Simulation summary

DFT-HSE06 predicts that L12 Cu3Al (No. 221) has a D(E) averaged from about 0.2 eV below to about 0.2 eV above E_F of 0.242 states/eV per atom and a Fermi-surface average of v_F of 12.94 10⁵ m/s.
DFT-r2SCAN gives Sc3TiSn2N2 (No. 156) a D(E) averaged from about 0.2 eV below to about 0.2 eV above E_F of 0.387 states/eV per atom.
HISS gives CdIr2Sn2 (No. 164) a D(E) averaged from about 0.2 eV below to about 0.2 eV above E_F of 0.283 states/eV per atom.
DFT-PBEsol predicts that Zr8Pd (I4/mmm) has a D(E) averaged from about 0.2 eV below to about 0.2 eV above E_F of 1.392 states/eV per atom, a Hill-averaged shear modulus G_H of 24.31 GPa, an E_Hill of 67.72 GPa, a C11 of 125.5 GPa, a C12 of 88.78 GPa and a C13 of 99.15 GPa.
DFT-PBEsol predicts that PtNiAl2 (P4/mmm) has a D(E) averaged from about 0.2 eV below to about 0.2 eV above E_F of 0.374 states/eV per atom, a Fermi-surface average of v_F of 7.175 10⁵ m/s, an intraband plasma frequency ω_p (isotropic average) of 6.952 eV, an intraband plasma frequency ω_p (E ∥ ab) of 7.044 eV, a c-axis Drude plasma frequency of 6.763 eV and a (ρλ)_avg over directions of 8.350 10⁻¹⁶ Ω m².
WC gives AuCu5Sn2 (No. 139) a D(E) averaged from about 0.2 eV below to about 0.2 eV above E_F of 0.315 states/eV per atom.
BLYP gives TiMoRu6 (No. 123) a D(E) averaged from about 0.2 eV below to about 0.2 eV above E_F of 1.153 states/eV per atom.
DFT (LDA) predicts that MgLa2Al7 (No. 115) has a D(E) averaged from about 0.2 eV below to about 0.2 eV above E_F of 0.535 states/eV per atom.
TM gives Hf5Cd (No. 123) (uniaxially strained by +1% along [100]) a D(E) averaged from about 0.2 eV below to about 0.2 eV above E_F of 1.143 states/eV per atom, a strain-induced change in total energy of 0.839 meV/atom and a uniaxial stress σ (positive in tension) of 1.167 GPa.
SCAN predicts that InScO2 (R-3m) has a D(E) averaged from about 0.2 eV below to about 0.2 eV above E_F of 0.233 states/eV per atom and a Fermi-surface average of v_F of 3.803 10⁵ m/s.
DFT-HSE06 gives RuIr7 (No. 225) a D(E) averaged from about 0.2 eV below to about 0.2 eV above E_F of 0.734 states/eV per atom.
AM05 predicts that Mo2Ru (No. 164) has a D(E) averaged from about 0.2 eV below to about 0.2 eV above E_F of 1.240 states/eV per atom.
DFT-r2SCAN predicts that LaSc2N (No. 166) (fixed YSc2N cell) has a D(E) averaged from about 0.2 eV below to about 0.2 eV above E_F of 1.100 states/eV per atom, a Fermi-surface average of v_F of 2.809 10⁵ m/s, an intraband plasma frequency ω_p (isotropic average) of 4.211 eV, an intraband plasma frequency ω_p (E ∥ ab) of 4.688 eV, a c-axis Drude plasma frequency of 3.042 eV and a (ρλ)_avg over directions of 10.31 10⁻¹⁶ Ω m².
r²SCAN+rVV10 gives digallium tritelluride (No. 166) (fixed In2Te3 cell) a D(E) averaged from about 0.2 eV below to about 0.2 eV above E_F of 0.441 states/eV per atom.
r²SCAN+SOC gives ordered CdSn0.5Ge0.5As2 (No. 121) a D(E) averaged from about 0.2 eV below to about 0.2 eV above E_F of 0.063 states/eV per atom.
SOGGA predicts that TiNi5 (No. 65) has a D(E) averaged from about 0.2 eV below to about 0.2 eV above E_F of 1.035 states/eV per atom, a Hill-averaged shear modulus G_H of 97.52 GPa, an E_Hill of 255.4 GPa, a Poisson's ratio (Hill) of 0.309, an isotropic aggregate V_P of 6.377 km/s and an isotropic aggregate V_S of 3.349 km/s.
DFT-r2SCAN predicts that SrMgRh2Ge2 (P-3m1) has a D(E) averaged from about 0.2 eV below to about 0.2 eV above E_F of 0.521 states/eV per atom, an intraband plasma frequency ω_p (isotropic average) of 4.567 eV, an intraband plasma frequency ω_p (E ∥ ab) of 5.309 eV, a c-axis Drude plasma frequency of 2.491 eV, a (ρλ)_avg over directions of 14.03 10⁻¹⁶ Ω m² and an in-plane ρ_0 × λ (⊥ c) of 10.94 10⁻¹⁶ Ω m².
r²SCAN+SOC gives BaAl2C2 (P-3m1) a D(E) averaged from about 0.2 eV below to about 0.2 eV above E_F of 0.169 states/eV per atom.
HISS gives La3CuGe3 (No. 44) (-2% (001) biaxial strain) a D(E) averaged from about 0.2 eV below to about 0.2 eV above E_F of 0.650 states/eV per atom, a strain-induced change in total energy of 8.982 meV/atom and a mean in-plane stress (negative in compression) of -3.078 GPa.
DFT-HSE06 predicts that Zr2CoNi (No. 11) has a D(E) averaged from about 0.2 eV below to about 0.2 eV above E_F of 0.628 states/eV per atom.
MS1 gives MnIn (No. 191) (uniaxially strained by +2% along [11-20]) a D(E) averaged from about 0.2 eV below to about 0.2 eV above E_F of 0.550 states/eV per atom, a spin polarization near the Fermi level of -47.95 % and a maximum site-projected spin moment of 3.779 Bohr magnetons.
OFR2 predicts that V2TaNbC4 (P2/m) has a D(E) averaged from about 0.2 eV below to about 0.2 eV above E_F of 0.425 states/eV per atom.
r²SCAN+SOC gives Ag2Cu3Al2 (No. 12) (uniaxially strained by -3% along [001]) a D(E) averaged from about 0.2 eV below to about 0.2 eV above E_F of 0.253 states/eV per atom, a strain-induced change in total energy of 0.584 meV/atom and a uniaxial stress σ (positive in tension) of -0.618 GPa.
r²SCAN+SOC predicts that B2 TiCo (No. 221) (sheared by +4.5% between the [001] and [110] axes) has a D(E) averaged from about 0.2 eV below to about 0.2 eV above E_F of 0.612 states/eV per atom, a maximum site-projected spin moment of 1.358 Bohr magnetons and a maximum absolute local orbital moment of 0.039 Bohr magnetons.